Computed values

| Crystal | Space group | System | Theory | Remark | Result |
|---|---|---|---|---|---|
| Ta4GeSn3 | P-43m | - | DFT (PBEsol) | doubtful | density of states within about 0.2 eV of the Fermi level 1.016 states/eV per atom |
| Cu-Ga-Sn compound CuGaSn | P4/nmm | - | optB86b-vdW | - | formation energy -0.01 eV/atom |
| RbScC2O6 | R-3 | - | optB86b-vdW | - | formation energy -2.27 eV/atom |
| Cd3Mg2STe4 | R3m | - | r2SCAN+rVV10 | - | volume 32.0 Å³/atom |
| Sn2SiGe2 | Imm2 | - | optB88-vdW | - | volume 28.3 Å³/atom |
| NbVAu8 | Cmmm | - | hybrid DFT (HSE06) | - | density of states within about 0.2 eV of the Fermi level 0.342 states/eV per atom; spin polarisation near the Fermi level -18.12 %; largest spin moment on one atom 2.076 μB |
| cesium sodium gallium iodide (Cs2NaGaI4) | P2/m | - | DFT (PBEsol) | - | electron effective mass 0.50 m_e |
| lutetium iridium silicide (LuIrSi3) | I4mm | - | hybrid DFT (HSE06) | - | calculated band gap 0.00 eV |
| Sc-Ag-Al compound ScAgAl | Amm2 | - | r2SCAN+SOC | - | calculated band gap 0.00 eV |
| Sn2GeSi | Pmm2 | -1.5% uniaxial deformation along [010] | DFT (r2SCAN) | - | density of states within about 0.2 eV of the Fermi level 0.038 states/eV per atom; energy relative to the unstrained cell 2.065 meV/atom; uniaxial stress, positive in tension -1.507 GPa |
| Ba2TlIO6 | R3 | on the lattice of Sr2TlIO6 | DFT (r2SCAN) | - | calculated smallest direct gap 2.567 eV |
| ZnPd2Cu | Fm-3m | on the lattice of MgPd2Cu | DFT (r2SCAN) | - | mean distance to the nearest neighbour 2.643 Å; mean distance from the Zn site to its 8 nearest neighbours 2.643 Å |